{"compound": "ZrSiC₂", "space_group": "No. 160", "method": "BLYP", "hole mass (harmonic mean over directions) [m_e]": 0.816}
{"compound": "InMn₂AlSn₂", "space_group": "No. 99", "system": "spins ferromagnetic", "method": "PBE", "lattice constant a [Å]": 4.304, "lattice constant c [Å]": 6.363, "density [g/cm³]": 6.892, "mean distance to the nearest neighbour [Å]": 2.746}
{"compound": "As₂SeTe₂", "space_group": "No. 166", "method": "PBE+D3", "remark": "doubtful: it includes the strain energy of another functional's geometry", "energy relative to the C2/m structure [meV/atom]": -74.47}
{"compound": "TaW₂MoS₈", "space_group": "No. 25", "method": "GFN1-xTB (tight binding)", "volume [Å³ per atom]": 16.9}
{"compound": "CsLaCl₄", "space_group": "No. 166", "method": "HSE06@PBE", "remark": "doubtful: the k-points may have missed a band edge, or a crossing of bands", "calculated band gap [eV]": 7.90}
{"compound": "MgCdMnO₃", "space_group": "No. 156", "system": "on the lattice of MgCdZnO3", "method": "PBEsol", "mean distance to the nearest neighbour [Å]": 2.009, "mean distance from the Mn site to its 4 nearest neighbours [Å]": 2.003}
{"compound": "SrAl₂B₂S₇", "space_group": "No. 155", "method": "PBEsol", "remark": "doubtful", "hole mass (harmonic mean over directions) [m_e]": 3.724}
{"compound": "trigonal Te", "method": "PBE+D4+SOC", "lowest optical phonon at the zone centre (negative if imaginary) [cm⁻¹]": 79.74}